Calculated properties

Tb12Os5C15 in P-62m / r2SCAN / Fermi-level DOS projected onto Tb 5d orbitals (per eV per Tb atom): 0.63 / Fermi-level DOS projected onto Os 5d orbitals (per eV per Os atom): 0.92 / Fermi-level DOS projected onto C 2p orbitals (per eV per C atom): 0.20
Y2Rh2Ir3B4 in Fmmm / r2SCAN / Fermi-level DOS projected onto Y 4d orbitals (per eV per Y atom): 0.70 / Fermi-level DOS projected onto Rh 4d orbitals (per eV per Rh atom): 0.20 / Fermi-level DOS projected onto Ir 5d orbitals (per eV per Ir atom): 0.25 / Fermi-level DOS projected onto B 2p orbitals (per eV per B atom): 0.15
LaPd3O4 in Pm-3n / r2SCAN / Fermi-level DOS projected onto La 5d orbitals (per eV per La atom): 0.026 / Fermi-level DOS projected onto La 4f orbitals (per eV per La atom): 0.042 / Fermi-level DOS projected onto Pd 4d orbitals (per eV per Pd atom): 0.62 / Fermi-level DOS projected onto O 2p orbitals (per eV per O atom): 0.19
Y5Sb4As in I4/mmm / r2SCAN+rVV10 / Fermi-level DOS projected onto Y 4d orbitals (per eV per Y atom): 0.13 / Fermi-level DOS projected onto Sb 5s orbitals (per eV per Sb atom): 0.00 / Fermi-level DOS projected onto Sb 5p orbitals (per eV per Sb atom): 0.082 / Fermi-level DOS projected onto As 4s orbitals (per eV per As atom): 0.00 / Fermi-level DOS projected onto As 4p orbitals (per eV per As atom): 0.051
Ba2Al2Sn5 in P4/mmm / r2SCAN / Fermi-level DOS projected onto Ba 5d orbitals (per eV per Ba atom): 0.34 / Fermi-level DOS projected onto Al 3p orbitals (per eV per Al atom): 0.27 / Fermi-level DOS projected onto Sn 5s orbitals (per eV per Sn atom): 0.073 / Fermi-level DOS projected onto Sn 5p orbitals (per eV per Sn atom): 0.43
LaZnGa4 in Cmcm / r2SCAN / Fermi-level DOS projected onto La 5d orbitals (per eV per La atom): 0.44 / Fermi-level DOS projected onto La 4f orbitals (per eV per La atom): 0.13 / Fermi-level DOS projected onto Zn 3d orbitals (per eV per Zn atom): 0.015 / Fermi-level DOS projected onto Ga 4s orbitals (per eV per Ga atom): 0.076 / Fermi-level DOS projected onto Ga 4p orbitals (per eV per Ga atom): 0.25
Y6P2Te3S in C2/m / r2SCAN+rVV10 / Fermi-level DOS projected onto Y 4d orbitals (per eV per Y atom): 0.61 / Fermi-level DOS projected onto P 3p orbitals (per eV per P atom): 0.069 / Fermi-level DOS projected onto Te 5s orbitals (per eV per Te atom): 0.005 / Fermi-level DOS projected onto Te 5p orbitals (per eV per Te atom): 0.087 / Fermi-level DOS projected onto S 3p orbitals (per eV per S atom): 0.043
Ca6AuN3 in P21/m / r2SCAN / Fermi-level DOS projected onto Ca 3d orbitals (per eV per Ca atom): 0.23 / Fermi-level DOS projected onto Au 5d orbitals (per eV per Au atom): 0.029 / Fermi-level DOS projected onto N 2p orbitals (per eV per N atom): 0.12
Sr3Ag2Sn4 in C2/m / r2SCAN / Fermi-level DOS projected onto Sr 4d orbitals (per eV per Sr atom): 0.55 / Fermi-level DOS projected onto Ag 4d orbitals (per eV per Ag atom): 0.071 / Fermi-level DOS projected onto Sn 5s orbitals (per eV per Sn atom): 0.022 / Fermi-level DOS projected onto Sn 5p orbitals (per eV per Sn atom): 0.67
Ba6SbSe4 in Cmcm / r2SCAN+rVV10 / Fermi-level DOS projected onto Ba 5d orbitals (per eV per Ba atom): 0.16 / Fermi-level DOS projected onto Sb 5s orbitals (per eV per Sb atom): 0.004 / Fermi-level DOS projected onto Sb 5p orbitals (per eV per Sb atom): 0.039 / Fermi-level DOS projected onto Se 4p orbitals (per eV per Se atom): 0.011
MgZrPdAg in F-43m / r2SCAN / Fermi-level DOS projected onto Zr 4d orbitals (per eV per Zr atom): 1.78 / Fermi-level DOS projected onto Pd 4d orbitals (per eV per Pd atom): 0.26 / Fermi-level DOS projected onto Ag 4d orbitals (per eV per Ag atom): 0.11
La6CoIr2Pt in R3 / r2SCAN / Fermi-level DOS projected onto La 5d orbitals (per eV per La atom): 0.65 / Fermi-level DOS projected onto La 4f orbitals (per eV per La atom): 0.073 / Fermi-level DOS projected onto Co 3d orbitals (per eV per Co atom): 0.38 / Fermi-level DOS projected onto Ir 5d orbitals (per eV per Ir atom): 0.15 / Fermi-level DOS projected onto Pt 5d orbitals (per eV per Pt atom): 0.10
Y4COS2 in P2/m / r2SCAN / Fermi-level DOS projected onto Y 4d orbitals (per eV per Y atom): 0.53 / Fermi-level DOS projected onto C 2p orbitals (per eV per C atom): 0.090 / Fermi-level DOS projected onto O 2p orbitals (per eV per O atom): 0.058 / Fermi-level DOS projected onto S 3p orbitals (per eV per S atom): 0.067
Ni8RuPt2 in P-1 / r2SCAN / Fermi-level DOS projected onto Ni 3d orbitals (per eV per Ni atom): 1.02 / Fermi-level DOS projected onto Ru 4d orbitals (per eV per Ru atom): 0.83 / Fermi-level DOS projected onto Pt 5d orbitals (per eV per Pt atom): 0.50
ScZnGa2 in Cmcm / r2SCAN / Fermi-level DOS projected onto Sc 3d orbitals (per eV per Sc atom): 0.87 / Fermi-level DOS projected onto Zn 3d orbitals (per eV per Zn atom): 0.019 / Fermi-level DOS projected onto Ga 4s orbitals (per eV per Ga atom): 0.058 / Fermi-level DOS projected onto Ga 4p orbitals (per eV per Ga atom): 0.26
MgIr6Al5 in Immm / r2SCAN / Fermi-level DOS projected onto Ir 5d orbitals (per eV per Ir atom): 0.12 / Fermi-level DOS projected onto Al 3p orbitals (per eV per Al atom): 0.060
Ca2Fe2C3 in C2/m / r2SCAN / Fermi-level DOS projected onto Ca 3d orbitals (per eV per Ca atom): 0.17 / Fermi-level DOS projected onto Fe 3d orbitals (per eV per Fe atom): 0.61 / Fermi-level DOS projected onto C 2p orbitals (per eV per C atom): 0.16
NiSiTe in Pca21 / r2SCAN / Fermi-level DOS projected onto Ni 3d orbitals (per eV per Ni atom): 0.086 / Fermi-level DOS projected onto Si 3p orbitals (per eV per Si atom): 0.077 / Fermi-level DOS projected onto Te 5s orbitals (per eV per Te atom): 0.005 / Fermi-level DOS projected onto Te 5p orbitals (per eV per Te atom): 0.15
YZr2Ni9 in P4/mmm / r2SCAN / Fermi-level DOS projected onto Y 4d orbitals (per eV per Y atom): 0.072 / Fermi-level DOS projected onto Zr 4d orbitals (per eV per Zr atom): 0.093 / Fermi-level DOS projected onto Ni 3d orbitals (per eV per Ni atom): 0.26
CaAu2Ga6 in P4/mmm / r2SCAN / Fermi-level DOS projected onto Ca 3d orbitals (per eV per Ca atom): 0.33 / Fermi-level DOS projected onto Au 5d orbitals (per eV per Au atom): 0.083 / Fermi-level DOS projected onto Ga 4s orbitals (per eV per Ga atom): 0.11 / Fermi-level DOS projected onto Ga 4p orbitals (per eV per Ga atom): 0.35
V2PdPt in Cmmm / r2SCAN / Fermi-level DOS projected onto V 3d orbitals (per eV per V atom): 1.28 / Fermi-level DOS projected onto Pd 4d orbitals (per eV per Pd atom): 0.43 / Fermi-level DOS projected onto Pt 5d orbitals (per eV per Pt atom): 0.39
Sc2Ni3Si in R-3m / r2SCAN / Fermi-level DOS projected onto Sc 3d orbitals (per eV per Sc atom): 0.51 / Fermi-level DOS projected onto Ni 3d orbitals (per eV per Ni atom): 0.35 / Fermi-level DOS projected onto Si 3p orbitals (per eV per Si atom): 0.28
NbRh2Au in Pmmn / r2SCAN / Fermi-level DOS projected onto Nb 4d orbitals (per eV per Nb atom): 0.69 / Fermi-level DOS projected onto Rh 4d orbitals (per eV per Rh atom): 0.60 / Fermi-level DOS projected onto Au 5d orbitals (per eV per Au atom): 0.18
Ni2AuAl in P4/mmm / r2SCAN / Fermi-level DOS projected onto Ni 3d orbitals (per eV per Ni atom): 0.64 / Fermi-level DOS projected onto Au 5d orbitals (per eV per Au atom): 0.10 / Fermi-level DOS projected onto Al 3p orbitals (per eV per Al atom): 0.30
MnFePd4Ga2 in P4/mmm / r2SCAN / Fermi-level DOS projected onto Mn 3d orbitals (per eV per Mn atom): 0.19 / Fermi-level DOS projected onto Fe 3d orbitals (per eV per Fe atom): 0.65 / Fermi-level DOS projected onto Pd 4d orbitals (per eV per Pd atom): 0.26 / Fermi-level DOS projected onto Ga 4s orbitals (per eV per Ga atom): 0.058 / Fermi-level DOS projected onto Ga 4p orbitals (per eV per Ga atom): 0.43
Mg2InBi in P4/mmm / r2SCAN+rVV10 / Fermi-level DOS projected onto In 5s orbitals (per eV per In atom): 0.070 / Fermi-level DOS projected onto In 5p orbitals (per eV per In atom): 0.44 / Fermi-level DOS projected onto Bi 6s orbitals (per eV per Bi atom): 0.040 / Fermi-level DOS projected onto Bi 6p orbitals (per eV per Bi atom): 0.24
CaMgNi2Ge2 in P-3m1 / r2SCAN / Fermi-level DOS projected onto Ca 3d orbitals (per eV per Ca atom): 0.35 / Fermi-level DOS projected onto Ni 3d orbitals (per eV per Ni atom): 0.52 / Fermi-level DOS projected onto Ge 4s orbitals (per eV per Ge atom): 0.024 / Fermi-level DOS projected onto Ge 4p orbitals (per eV per Ge atom): 0.50
Sc2NiAu in P4/mmm / r2SCAN / Fermi-level DOS projected onto Sc 3d orbitals (per eV per Sc atom): 0.66 / Fermi-level DOS projected onto Ni 3d orbitals (per eV per Ni atom): 0.54 / Fermi-level DOS projected onto Au 5d orbitals (per eV per Au atom): 0.093
Mn3Fe in I4/mmm / r2SCAN / Fermi-level DOS projected onto Mn 3d orbitals (per eV per Mn atom): 0.38 / Fermi-level DOS projected onto Fe 3d orbitals (per eV per Fe atom): 0.49
ScFe4Ge2 in P42/mnm / r2SCAN / Fermi-level DOS projected onto Sc 3d orbitals (per eV per Sc atom): 0.71 / Fermi-level DOS projected onto Fe 3d orbitals (per eV per Fe atom): 0.74 / Fermi-level DOS projected onto Ge 4s orbitals (per eV per Ge atom): 0.013 / Fermi-level DOS projected onto Ge 4p orbitals (per eV per Ge atom): 0.17
CaNiO3 in R-3c / r2SCAN+U / Fermi-level DOS projected onto Ca 3d orbitals (per eV per Ca atom): 0.040 / Fermi-level DOS projected onto Ni 3d orbitals (per eV per Ni atom): 0.12 / Fermi-level DOS projected onto O 2p orbitals (per eV per O atom): 0.45
NpOsPN in P4/nmm / r2SCAN / Fermi-level DOS projected onto Np 6d orbitals (per eV per Np atom): 0.13 / Fermi-level DOS projected onto Np 5f orbitals (per eV per Np atom): 1.21 / Fermi-level DOS projected onto Os 5d orbitals (per eV per Os atom): 0.51 / Fermi-level DOS projected onto P 3p orbitals (per eV per P atom): 0.15 / Fermi-level DOS projected onto N 2p orbitals (per eV per N atom): 0.079